Q: What does DFT (r2SCAN) give for polar orthorhombic (Pca2_1) ZrO2, La on 6.25% of cation sites, Y on 6.25% of cation sites, compensating O vacancies on 3.12% of O sites (at zero stress, single quasirandom Zr28La2Y2O62 supercell without domain walls, tensor axes: 1 long axis, 3 along P (P = 0 in fluorite)) (remark: not checked against measurements; the polar phase is strongly distorted; functionals disagree widely)?
A: The piezoelectric constant e33 is -0.33 C/m².

Q: What does LAK with a full core hole on r²SCAN geometries give for an O atom (neighbours Ga at 1.84 Å (which has 4 O), In at 2.12 Å (5 O), In at 2.15 Å (6 O)) in non-crystalline In–Ga–Zn oxide with [In]:[Ga]:[Zn] = 3:1:1 (pristine, quenched model 2, 1 eV broadening, energies calibrated against the measured ZnO peak) (remark: such values missed their lab check; a learned potential made the glass)?
A: The onset of the O K-edge absorption (where the cross-section reaches 0.25 Mb) is 531.85 eV, the centroid of the O K-edge absorption (over 528 to 548 eV) is 538.48 eV, the peak energy of the O K-edge absorption (1st of 4 peaks) is 533.9 eV, the peak energy of the O K-edge absorption (2nd of 4 peaks) is 536.2 eV, the peak energy of the O K-edge absorption (3rd of 4 peaks) is 541.7 eV and the peak energy of the O K-edge absorption (4th of 4 peaks) is 545.1 eV.

Task: estimate the r²SCAN+rVV10 result for the perovskite phase of CaHfO3 (epitaxial (111) film, 0% in-plane biaxial strain, P21/c symmetry) (remark: not checked against measurements).
Answer: strain energy relative to the stress-free cell 11.0 meV per formula unit and mean in-plane stress (positive if tensile) 1.6 GPa

Task: estimate the DFT (PBEsol) result for Mo/Rh(111) (single adatom, 1.5% biaxial compression) (remark: the same calculation in r2SCAN+rVV10 missed its lab check on metal adatoms).
Answer: adsorption energy from the free atom (negative if bound) -5.503 eV

Task: estimate the DD-r²SCAN result for Cu on Si's site in 4H-SiC (P63mc) (on the hexagonal site of Si, net spin 2 μB at charge -1 and 1 μB at charge -2).
Answer: mass-weighted displacement ΔQ between the charge states (-1/-2) 0.74 amu^½ Å and largest displacement of an atom between the charge states (-1/-2) 0.06 Å

Task: estimate the HISS result for an O vacancy near the interface of amorphous Al2O3 on amorphous InGaZnO4 (0.2 Å into the amorphous InGaZnO4 from interface 1, at a site bonded to 1 Al + 1 Ga + 1 Zn, Fermi level at the VBM of amorphous InGaZnO4, against O2 molecules) (remark: one site in one model; not checked against measurements).
Answer: formation energy (charge +1) 1.20 eV and formation energy (charge 0) 3.90 eV

Q: What does ωB97M-V/SMD//B3LYP-D4 give for the aqueous cleavage of the Si-O bond of SiF2-O in the ring SiF2O(SiH2O)2 (a cluster model of strained SiO2) by acid hydrolysis with H3O⁺ (plus 3 explicit H2O, etchant conc. 1 M, proceeding associatively) (remark: this method missed its lab check; the change with temperature is unreliable; probably too high, as the hydronium must stay beside the bond)?
A: The Gibbs energy barrier at 80 °C (largest rise from the reactants or any minimum reached first) is 88.8 kJ/mol, the log10 of the Eyring rate per bond in s⁻¹ (80 °C, 1 mol/L of etchant) is -0.3, the Gibbs energy barrier at 160 °C (largest rise from the reactants or any minimum reached first) is 103.6 kJ/mol and the log10 of the Eyring rate per bond in s⁻¹ (160 °C, 1 mol/L of etchant) is 0.5.

Task: estimate the RPBE//rev-vdW-DF2 result for H2 adsorbed on Co/Si-terminated CoSi(100) (remark: the same calculation in rev-vdW-DF2 missed its lab check).
Answer: adsorption energy (negative if bound) -0.44 eV

Q: What does DFT (r2SCAN) give for a freestanding 1.7 nm (001) film of orthorhombic TiSi2 (titanium disilicide) (Fddd) (axes chosen so that a < b < c, 8-atomic-layer slab, ordered hydrogen overlayer on the upper surface, coverage 5.1 atoms nm⁻², 300 K, current in the [100] direction) (remark: not checked against measurements)?
A: The ballistic conductance per width (Fermi level shifted by -0.2 eV) is 11.8 G₀/nm, the ballistic conductance per width (Fermi level shifted by -0.1 eV) is 11.1 G₀/nm, the ballistic conductance per width (Fermi level shifted by +0.1 eV) is 10.5 G₀/nm and the ballistic conductance per width (Fermi level shifted by +0.2 eV) is 11.7 G₀/nm.

Q: What does DFT (r2SCAN) give for a single H atom trapped in an O vacancy in low-density amorphous InGaZnO4 (5.24 g cm⁻³) (H bound to a pair of Zn atoms at distances of 1.62 and 1.69 Å, q = -1, no O closer to H than the one at 2.60 Å) (remark: a learned potential made the glass; this method's wavenumbers just missed their lab check)?
A: The highest harmonic wavenumber of H is 1810 cm-1 and the Bader charge of H is -0.44 e.

Task: estimate the LAK with a full core hole on r²SCAN geometries result for an O atom (neighbours In at 2.06 Å (which has 5 O), In at 2.13 Å (5 O), In at 2.21 Å (5 O), In at 2.45 Å (5 O); 2.4 Å from the defect) at an O vacancy (charge +2; the missing O was bonded to 2 In and 2 Ga; nearest metals Ga at 2.2 Å, In at 2.3 Å, In at 2.5 Å, Ga at 2.8 Å and Zn at 3.3 Å) in non-crystalline In–Ga–Zn oxide with [In]:[Ga]:[Zn] = 4:1:1 (broadening = 1 eV, energy calibrated to expt. ZnO peak) (remark: such values missed their lab check; a learned potential made the glass; includes a lasting rearrangement of the glass).
Answer: onset of the O K-edge absorption (where the cross-section reaches 0.25 Mb) 531.39 eV, centroid of the O K-edge absorption (over 528 to 548 eV) 538.13 eV, peak energy of the O K-edge absorption (1st of 4 peaks) 532.8 eV, peak energy of the O K-edge absorption (2nd of 4 peaks) 535.4 eV, peak energy of the O K-edge absorption (3rd of 4 peaks) 541.1 eV and peak energy of the O K-edge absorption (4th of 4 peaks) 543.3 eV

Task: estimate the r²SCAN+rVV10 on r²SCAN geometries result for one impact of a neutral 25 eV Ar atom on initially clean Si(100)-p(2×2) buckled-dimer surface with Cl at a coverage of 10.2 × 10¹⁴ cm⁻² (incident along the normal, aimed at a point 0.1 Å from the middle of the widest gap between the top atoms, on a line that passes 0.29 Å from Cl 1.1 Å below the top and 0.60 Å from Si 3.0 Å below the top, slab at 0 K, at the moment of the greatest force on the projectile) (remark: not checked against measurements; one trajectory, not a mean).
Answer: potential energy (relative to the slab at rest and the projectile far away) 13.09 eV

Q: What does scalar-relativistic CCSD(T) give for a free pair of neutral molybdenum and silver atoms (lowest-energy spin-unrestricted solution found) (remark: unlike r2SCAN's)?
A: The net number of unpaired spins (0.7 Å apart) is 5, the net number of unpaired spins (1.2 Å apart) is 1, the net number of unpaired spins (1.3 Å apart) is 1 and the net number of unpaired spins (1.4 Å apart) is 1.

Task: estimate the PBEsol ΔSCF on HSE06 geometries result for an O atom (bonded to 2 Si at 1.60 to 1.61 Å with an angle of 129°; 5.3 Å into the amorphous SiO2 from the interface) in a stack of SiO2/Si(001) (remark: atoms' shifts narrowly missed their lab check; one small model of the interface).
Answer: core-level O 1s binding-energy shift (relative to the mean line inside the amorphous SiO2) -0.11 eV, initial-state part of the O 1s shift (relative to the mean line inside the amorphous SiO2) -0.12 eV and final-state (screening) part of the O 1s shift (relative to the mean line inside the amorphous SiO2) 0.01 eV

Q: What does r²SCAN+rVV10 give for polar orthorhombic (Pca21) HfO2 with Er on 6.25% of the cation sites and compensating vacancies on 1.56% of the O sites ((001) film at +2% biaxial strain, one quasi-random Hf30Er2O63 cell, single domain, axis 1 the long one and 3 along the polarization as counted from fluorite) (remark: not checked against measurements)?
A: The piezoelectric constant d33,f of a clamped film (along its normal) is -5.47 pm/V.

Task: estimate the DFT (r2SCAN) result for an O atom (neighbours Ga at 1.80 Å (which has 4 O), Zn at 1.97 Å (4 O), In at 2.30 Å (6 O); 2.45 Å from the defect) at interstitial H (charge -1; as H on metal; nearest metals In at 1.8 Å, Ga at 2.4 Å, Zn at 2.6 Å, Zn at 2.7 Å and Ga at 3.3 Å) in non-crystalline In–Ga–Zn oxide with [In]:[Ga]:[Zn] = 1:1:4 (remark: not checked against measurements; a learned potential made the glass; usually not the lowest form at this charge; without the cell's charged background, about 0.2 eV higher per unit of positive charge; with the core hole its sign may differ).
Answer: initial-state O 1s binding-energy shift (relative to its element's mean in the defect-free film) -0.30 eV and initial-state O 1s binding-energy shift (relative to the same atom without the defect) -0.85 eV